Computed values

## C$_{14}$H$_{12}$N$_2$O$_4$ in P$\bar{1}$, +1.6% biaxial strain in the (001) plane
HSE06+D3 results
energy relative to the unstrained structure: 0.012 meV/atom
average in-plane stress (tensile positive): 0.102 GPa